An O atom (bonded to 4 In at 2.10 to 2.27 Å) in amorphous In2O3 (defect-free, quenched sample 3) was studied in DFT (r2SCAN) (remark: such values missed their lab check; a learned potential made the glass), where its quadrupole coupling C_Q of ¹⁷O equals 2.24 MHz and its field-gradient asymmetry η equals 0.79.